[r2SCAN on r2SCAN+rVV10 geometries] amorphous AlN, one He atom, at one cell's lowest site, centred 2.47 Å from the nearest atom of the undisturbed glass, closest contact He to Al 2.49 Å (remark: not checked against measurements; a learned potential made the glass): E_sol (vs. free gas, < 0 if bound) = 0.31 eV
[r2SCAN meta-GGA] monoclinic HfO2 (space group #14), substitutional Fe on the Hf site (Fe(Hf)), total magnetic moment 5 μB for q = -1 and 4 μB for q = -2 (remark: the host also self-traps holes; such values missed their lab check): luminescence band width at 0 K for capture of a hole by the defect with charge -2 = 0.51 eV
[rev-vdW-DF2//r2SCAN+rVV10] native copper oxide modeled as Cu2O(100) with 5.6 bridging OH nm⁻², reaction SiMe2(NMe2)2 → SiMe2(NMe2)* + NMe2* (with further changes of bonds; SiMe2(NMe2)2 = bis(dimethylamino)dimethylsilane), lateral cell area: 1.43 nm² (remark: not checked against measurements; other bonds change too): ΔE_rxn (separated reactants → adsorbed products) = -1.43 eV
[PBE0-D3(BJ)//ωB97X-D3(BJ)] the gas-phase ligand exchange ScCp2Cl + BH3 → ScHCp2 + BH2Cl (remark: not checked against measurements): 298 K reaction enthalpy = 114.1 kJ mol⁻¹
[transition-state theory on rev-vdW-DF2//r2SCAN+rVV10] a-Si3N4 slab terminated by NH2 (4.3 nm⁻²) and NH (4.3 nm⁻²), reaction N-[C2H6ClSi]* + MoCl5 → N-MoCl4* + [C2H6ClSi]Cl at a full inhibitor layer of dichlorodimethylsilane (bound by SiMe2Cl2 + H* → SiC2H6Cl* + HCl; 2.6 per nm²), less one molecule per cell,, cell footprint 1.16 nm², gas pressure set to 10 Pa (remark: not checked against measurements; a structure isn't fully relaxed; from a constrained structure, not a true saddle; its edge-sharing tetrahedra may be unusually reactive; one patch of a glass that a learned potential made; the slab has a lower form; with estimated vibrations): log10[k(400 °C)/s⁻¹] for the adsorbed precursor state reacting = -18.9
[PBE0-D3(BJ)//ωB97X-D3(BJ)] gas-phase negative ion formation via e⁻ + SiFBr3 → SiBr3⁻ + F (remark: not checked against measurements): thermodynamic threshold energy at 0 K = 3.13 eV
[r2SCAN meta-GGA] amorphous InGaZnO4 of low density (5.53 g/cm³), O atom (bonded to 1 Ga and 2 Zn; 3.19 Å from the defect) at an O vacancy holding one H (charge +1; as H on metal; the missing O was bonded to 1 Ga and 2 Zn; nearest metals Zn at 2.1 Å, Ga at 2.2 Å, Zn at 2.5 Å, Zn at 3.3 Å and Ga at 3.8 Å) (remark: not checked against measurements; a learned potential made the glass; includes a lasting rearrangement of the glass; without the cell's charged background, about 0.2 eV higher per unit of positive charge; with the core hole its sign may differ): initial-state O 1s binding energy relative to the average for oxygen in the defect-free film = -0.26 eV, initial-state O 1s core-level shift (CLS) from the same atom's binding energy in the pristine structure = 0.20 eV
[DFT-LDA] wurtzite AlN with Y on 16.7% of the cation sites, with the dopants confined to every second basal plane, stress-free, Al40Y8N48 cell (remark: the same calculation in r2SCAN+rVV10 missed its lab check): ε∞ (E ⊥ c) = 5.17, out-of-plane optical dielectric constant (parallel to c) = 5.14